* monoclinic HfO2 (P21/c), S on O's site next to interstitial F, charge +1, on the O site with 3 Hf at 2.04 to 2.14 Å, atom: Hf with 6 O at 2.07 to 2.23 Å, 1 F at 2.16 Å and 1 S at 2.93 Å, 2.2 Å from the defect: HSE06 ΔSCF on r2SCAN geometries (remark: such values missed their lab check, which had only other elements; the frozen core may make Hf's shifts 10 to 20% too large) ΔBE(Hf 4f) vs. defect-free bulk 0.43 eV
* monoclinic HfO2(010) between TiN(001) electrodes with 3.7 more O per nm², Hf atom (bonded to 5 O at 1.99 to 2.19 Å and 1 F at 2.02 Å; bonded to the added F; 3.6 Å into the monoclinic HfO2(010) from the electrode's outer plane) at interstitial F (2.6 Å into the monoclinic HfO2(010) from the electrode's outer plane) in a stack: PBEsol ΔSCF on r2SCAN geometries (remark: atoms' shifts narrowly missed their lab check; one small model of the interface; includes a wider rearrangement of the stack; the frozen core made Hf's shifts 21% too large in test molecules) Hf 4f binding energy shift with respect to the same atom without the defect -0.14 eV, initial-state contribution to the Hf 4f core-level shift relative to the same atom without the defect -0.35 eV, contribution of final-state screening to the hafnium 4f XPS shift compared with the same atom without the defect 0.21 eV
* orthorhombic HfO2(100) on amorphous SiO2, Hf atom (bonded to 7 O at 2.04 to 2.23 Å; 6.3 Å into the orthorhombic HfO2 from the interface) in a stack: r2SCAN ΔSCF on HSE06 geometries (remark: atoms' shifts narrowly missed their lab check; one small model of the interface; the frozen core made Hf's shifts 21% too large in test molecules) Hf 4f binding energy shift with respect to the average peak position within the orthorhombic HfO₂ -0.01 eV